Computed values

According to r2SCAN, V4AlC3 MAX phase (P63/mmc) has a V RMS displacement per axis at 298 K of 0.050 Å, an Al RMS displacement per axis at 298 K of 0.072 Å and a C RMS displacement per axis at 298 K of 0.056 Å.

At the r2SCAN level, BiMgO3 (R3) shows a Bi RMS displacement per axis at 298 K of 0.073 Å, a Mg RMS displacement per axis at 298 K of 0.081 Å and an O RMS displacement per axis at 298 K of 0.087 Å.

At the r2SCAN level, Na2Pd3O4 (Immm) shows a Na RMS displacement per axis at 298 K of 0.102 Å, a Pd RMS displacement per axis at 298 K of 0.069 Å and an O RMS displacement per axis at 298 K of 0.083 Å.

According to r2SCAN+rVV10, RbK2TlI4 (P2/m) has a Rb RMS displacement per axis at 298 K of 0.184 Å, a K RMS displacement per axis at 298 K of 0.187 Å, a Tl RMS displacement per axis at 298 K of 0.194 Å and an I RMS displacement per axis at 298 K of 0.185 Å.

At the r2SCAN level, zeolite Li-A(BW) (LiAlSiO4·H2O) shows a Li RMS displacement per axis at 298 K of 0.115 Å, an Al RMS displacement per axis at 298 K of 0.074 Å, a H RMS displacement per axis at 298 K of 0.257 Å, a Si RMS displacement per axis at 298 K of 0.073 Å and an O RMS displacement per axis at 298 K of 0.113 Å.

According to r2SCAN+rVV10, monoclinic SrCl2·2H2O (C2/c) has a Sr RMS displacement per axis at 298 K of 0.146 Å, an O RMS displacement per axis at 298 K of 0.150 Å, a H RMS displacement per axis at 298 K of 0.209 Å and a Cl RMS displacement per axis at 298 K of 0.148 Å.

According to r2SCAN, monoclinic Nd2MgRuO6 (P21/c) has a Nd RMS displacement per axis at 298 K of 0.077 Å, a Mg RMS displacement per axis at 298 K of 0.072 Å, a Ru RMS displacement per axis at 298 K of 0.059 Å and an O RMS displacement per axis at 298 K of 0.084 Å.

At the r2SCAN level, monoclinic YSiF7 (P21) shows an Y RMS displacement per axis at 298 K of 0.069 Å, a Si RMS displacement per axis at 298 K of 0.069 Å and a F RMS displacement per axis at 298 K of 0.109 Å.